We ran PBE+U on NaBaSnBiO6 (F-43m, No. 216) (remark: doubtful) and found that its density of states within about 0.2 eV of the Fermi level is 0.131 states/eV per atom.
We ran PBEsol on Cd2STe (Cm, No. 8) and found that its volume is 29 Å³ per atom.